Simulation summary

When the (11-20) facet of AgPdMgSr (R3m) (11.5 Å film) is calculated with HISS+SOC (remark: doubtful: it includes the strain energy of another functional's geometry), the surface energy is 0.8 J/m2.

When the (100) facet of La₄CaN₄ (I4/m) (8.2 Å film) is calculated with HSE06 (remark: doubtful: it includes the strain energy of another functional's geometry), the surface energy is 0.6 J/m2.

We ran SevenNet-l3i5 (machine-learned potential) on the (001) facet of D0a Ni₃Nb (9.0 Å film) and found that its surface energy is 2.2 J/m2.

We ran r2SCAN on the (100) surface of FeRhPd (P4/nmm) (4.0 Å film) (remark: doubtful: it includes the strain energy of another functional's geometry) and found that its surface energy is 2.1 J/m2.

When the (11-20) facet of CuGePS (R3m) (9.3 Å film) is calculated with HISS (remark: doubtful: it includes the strain energy of another functional's geometry), the surface energy is 0.7 J/m2.

We ran PET-OMAD-S+D3(BJ) (machine-learned potential) on the (010) facet of ordered In₀.₅Al₀.₅As₀.₂₅Sb₀.₇₅ (P1) (4.4 Å film) and found that its surface energy is 0.7 J/m2.

We ran HSE06 on the (11-20) facet of Ca₃SeC₃ (P-6m2) (10.1 Å film) and found that its surface energy is 0.9 J/m2.

When the (110) facet of Al₄Ni₃Ru (P4/mmm) (10.4 Å film) is calculated with r²SCAN+rVV10, the surface energy is 2.1 J/m2.